First-principles data

Calculations on one impact of a neutral 50 eV Xe atom on clean m-HfO2(-111) (incident along the normal, on a line that passes 0.80 Å from O 1.2 Å below the top and 1.59 Å from Hf 1.2 Å below the top, slab at 0 K, depths below the host's highest atom, negative above it) with r2SCAN molecular dynamics (remark: one trajectory, not a mean) yield a projectile depth in the 45.7 fs snapshot of 0.22 Å, a projectile depth in the 51.6 fs snapshot of 0.51 Å, a projectile depth in the 126.6 fs snapshot of 2.08 Å, a projectile depth in the 252.4 fs snapshot of 1.48 Å, a projectile depth in the 404.6 fs snapshot of -0.86 Å and a projectile depth in the 494.6 fs snapshot of -2.78 Å. With r2SCAN molecular dynamics, we obtain for one impact of a neutral 35 eV Ar atom on Si(100)-(2×1) with Br-saturated dimers (1 Br on each dimer Si) (incident along the normal, aimed at a point 0.1 Å from the highest atom, which is Br, on a line that passes 0.10 Å from Br 2.1 Å above the top and 0.70 Å from Si at the top, slab at 0 K, depths below the host's highest atom, negative above it) (remark: one trajectory, not a mean) a projectile depth in the 39 fs snapshot of -3.92 Å and a projectile depth in the 51.3 fs snapshot of -4.57 Å.